Calculated properties

Ga dangling bond with two As and one O back-bond near the Al₂O₃/cation-terminated In₀.₅Ga₀.₅As(001) interface, 0.5 Å into the In0.5Ga0.5As from interface 2, the lower cation-terminated (001) face of In0.5Ga0.5As against Al2O3, total charge 0, reaction: Ga• + HCl → Ga-Cl + H by HSE06 + transition-state theory with a kT/h prefactor (remark: one path at one site in one model; the dangling bond's spin starts on another atom; the released atom ends up bonded, not free; the products have a lower arrangement; not checked against measurements) -> log10(k_rev/s⁻¹) with zero-point energy correction at 125 °C -1.0, log10(k_rev/s⁻¹) with zero-point energy correction at 400 °C 4.9
β-silicon nitride, gold at an interstitial site (Auᵢ), at the energy minimum of the migration path by r2SCAN (remark: not checked against measurements) -> lowest principal elastic dipole moment at charge -1 and E_F = E_v (positive sign: defect expands the lattice) 7.4 eV, P_2 (principal elastic dipole components ordered P_1 ≤ P_2 ≤ P_3, positive = expansive), q = -1, E_F = E_VBM 9.3 eV, elastic dipole tensor, max. principal value (q = -1, E_F at VBM, > 0 for expansion) 9.3 eV
clean TiN (100) facet, reaction Mo(cht)(CO)3 → Mo(cht)(CO)2* + CO* (Mo(cht)(CO)3 = tricarbonyl(cycloheptatriene)molybdenum) at a full inhibitor layer of butylphosphonic acid (bound by BuPO3H2 → PC4H10O3* + ½ H2; 5.6 per nm²), surface cell area 1.78 nm² by optB88-vdW//r2SCAN+rVV10 (remark: not checked against measurements; a surface atom is drawn up, over an unknown barrier; from a constrained structure, not a true saddle; its electronic state is in doubt) -> transition-state energy relative to the separated reactants 8.55 eV, transition-state energy relative to the adsorbed state 9.12 eV, ΔE‡ shift of the TS level by the inhibitor (inhibited − uninhibited, best site on each) 9.40 eV
Pt(111)/amorphous Al₂O₃/Pt(111) stack, Al atom (bonded to 3 O at 1.75 to 1.80 Å and 2 Pt at 2.55 to 2.73 Å; 2.2 Å into the amorphous Al2O3 from the electrode's outer plane) in a stack by PBEsol ΔSCF on r2SCAN geometries (remark: atoms' shifts narrowly missed their lab check; one small model of the interface; the shift's zero is unsure by a few tenths of an eV; the frozen core made Al's shifts 12% off in test molecules) -> Al 2p peak shift toward higher binding energy from the average position in a-Al₂O₃ at 3 to 5.5 Å from the metal surface -0.55 eV, Al 2p core-level shift in the initial-state approximation with respect to the mean line in the amorphous Al₂O₃ between 3 and 5.5 Å from the metal -0.03 eV, final-state contribution to the Al 2p core-level shift relative to the mean line in amorphous Al₂O₃ 3 to 5.5 Å from the metal -0.52 eV
non-crystalline Al₃O₃N, reaction Al-N + H2O → Al-OH + H-N of one molecule with one Al-N bond, for cleavage of one typical Al–N bond of length 1.82 Å, Al center bound to 2 O and 2 N, departing N bound to 4 Al, angles at N of 106°, 115° and 127° to the bond by transition-state theory on r2SCAN+rVV10 (remark: not checked against measurements; a learned potential made the glass; other bonds change too; the search is unsure in glasses with a metal; includes the molecule's move from another atom, where it may react more easily; the attacked bond doesn't fully break; no tunnelling or back reaction) -> log10 of the first-order rate constant in s⁻¹ at 400 °C for a molecule adjacent to the bond 2.7, log10 of the first-order rate constant in s⁻¹ at 900 °C for a molecule adjacent to the bond 7.3
aqueous cleavage of the Si-Cl bond of Si(OSiH3)(OH)2-Cl (a cluster model of SiO2 with leftover Cl) by acid hydrolysis with H3O⁺, associative pathway, 3 additional explicit waters, etchant concentration 1 mol/L by ωB97M-V/C-PCM//B3LYP-D4 (remark: this method missed its lab check; probably too high, as the hydronium must stay beside the bond) -> largest free energy barrier at 25 °C measured from the reactants or any preceding minimum 71.3 kJ/mol, log10(k_Eyring/s⁻¹) per bond at 25 °C with 1 mol/L etchant 0.3
gas-phase reaction InH2(OEt) → InH3 + MeCHO by transition-state theory on ωB97M(2)//PBE0-D3(BJ) (remark: not checked against measurements) -> decadic logarithm of k∞ in s⁻¹ at a temperature of 200 °C 0.5, decadic logarithm of k∞ in s⁻¹ at a temperature of 300 °C 2.7, decadic logarithm of k∞ in s⁻¹ at a temperature of 400 °C 4.3
zinc-blende GaAs (F-43m), Bi on As's site by r2SCAN -> net atomic charge of Bi from Bader analysis, defect charge state 0 -0.38 e
gas-phase ion-pair formation e⁻ + HfMeF → HfMe⁺ + F⁻ + e⁻ by CCSD(T)//ωB97X-D3(BJ) (remark: not checked against measurements; the spin-orbit correction may lower a closed shell slightly too much) -> thermodynamic threshold (T = 0 K) 10.03 eV
gas-phase reaction CoH(PF3)4 → CoH(PF3)3 + PF3 by optB88-vdW//PBE0-D3(BJ) (remark: the same calculation in ωB97M-V missed its lab check) -> Δ_rH(298 K) 174.0 kJ/mol
gas-phase fragmentation of AsO₂⁺ to O⁺ and neutral AsO by ωB97M-V//ωB97X-D3(BJ) (remark: not checked against measurements) -> fragmentation energy at 0 K 6.82 eV
an extra Cu atom in amorphous HfO2, mean over cells' lowest sites by r2SCAN (remark: not checked against measurements; a learned potential made the glass) -> (2+/+) double donor level above the valence band 1.48 eV
bare Ru(0001), C atom (in C2H6Si; bonded to 3 H and Si, and to Ru of the surface) of the adsorbed product of the step SiMe3* → SiMe2* + Me* (earlier: SiMe3(NMe2) dissociates at its bond to NMe2), coverage 0.99 per nm² by PBEsol ΔSCF on r2SCAN+rVV10 geometries (remark: not checked against measurements; the product may have lower forms) -> C 1s BE shift from C attached to 3 H and one Si in TMSDMA vapor, after addition of the adsorbate-free substrate's work function -0.87 eV
CH₄ on tetragonal WSi₂(112) with Si termination by detailed balance with unit sticking on r2SCAN+rVV10//rev-vdW-DF2 (remark: the same calculation in rev-vdW-DF2 missed its lab check on binding energies) -> log10(k_d/s⁻¹) for desorption at 200 °C 11.2, log10(k_d/s⁻¹) for desorption at 300 °C 11.3, log10(k_d/s⁻¹) for desorption at 400 °C 11.3
perovskite cell of 4 SrTiO₃ units with co-substitution of 1 Sr by La and 1 Ti by Al, lowest-energy configuration found, (001) film under -1% biaxial strain, space group P2 by r2SCAN+rVV10 (remark: not checked against measurements; for one orientation of the dopants) -> fractional contribution of oxygen to the valence band edge 0.97, titanium character of the conduction-band-edge states 0.96
O(2×1)/Mo(110) with threefold-hollow adsorption at θ_O = 0.5, surface Mo atom (bonded to 2 O and 10 Mo, and to O of the adsorbate; 1.1 Å below the adsorbate-free surface's top heavy atom) beside reacted CF3COOH (split into C2F3O2 (on Mo) and H (on Mo)), 0.89 nm⁻² coverage by r2SCAN+rVV10 (remark: other products may be lower) -> length of the shortest molybdenum–oxygen bond 2.03 Å, max. Mo-O bond distance 2.06 Å, shortest Mo-Mo bond distance 2.66 Å, maximum Mo–Mo bond length 3.15 Å, interatomic distance of the Mo-O bond (substrate to adsorbate) 2.33 Å